Simulation summary

## Cd2SeTe (space group P3m1)
DFT-r2SCAN results
calculated density: 5.592 g/cm³
average distance from each atom to its closest neighbor: 2.706 Å
lattice constant a: 4.488 Å
lattice constant c: 7.344 Å
average Cd-site bond length (4 nearest neighbors): 2.753 Å

## Hf6O (space group P-31m, #162)
DFT-PBEsol results
calculated density: 13.61 g/cm³
average distance from each atom to its closest neighbor: 2.246 Å
lattice constant a: 5.499 Å
lattice constant c: 5.064 Å
average distance from the Hf site to its first coordination shell: 2.246 Å

## TaNb3SbN3 (space group Cm, #8)
DFT-r2SCAN results
calculated density: 8.936 g/cm³
average distance from each atom to its closest neighbor: 2.248 Å
lattice constant a: 10.59 Å
cell parameter along the b axis: 2.940 Å
lattice constant c: 8.129 Å
interaxial angle β in the conventional cell: 113.7 deg

## NaYS2 (space group P-3m1)
DFT-HSE06 results
calculated density: 3.159 g/cm³
average distance from each atom to its closest neighbor: 2.800 Å
lattice constant a: 3.921 Å
lattice constant c: 6.949 Å
average Na-site bond length (6 nearest neighbors): 2.973 Å